Simulation summary

| Compound | System | Functional | Remark | Soft-mode frequency ω_s in the a direction [cm⁻¹] | Wavenumber of the soft transverse optical phonon polarised along b [cm⁻¹] | Soft phonon frequency for polarization along c [cm⁻¹] | Soft-mode dielectric strength normalised to the sum over all polar phonons (E ∥ a) | Relative contribution of the soft mode to the lattice dielectric constant along b | Soft-mode fraction of the ionic dielectric tensor component ε_ion,cc |
|---|---|---|---|---|---|---|---|---|---|
| Nb-doped KTaO3 perovskite (4 Nb replacing Ta per 8 f.u.) | single SQS, fully relaxed, space group Cc, pseudocubic a ≤ b ≤ c | PBEsol | the same calculation in r2SCAN+rVV10 missed its lab check; the cell is polar, so this may be a frozen ferroelectric's response; the soft mode is very sensitive to the pseudopotentials | 92 | 94 | 94 | 0.22 | 0.16 | 0.16 |
| perovskite BaZrO3 supercell of 8 formula units with 1 Zr replaced by Al and another 1 by Ta | lowest arrangement found, stress-free, space group Pm-3m, pseudocubic axes a ≤ b ≤ c | PBEsol | the same calculation in r2SCAN+rVV10 missed its lab check; its symmetry isn't settled | 106 | 106 | 106 | 0.68 | 0.68 | 0.68 |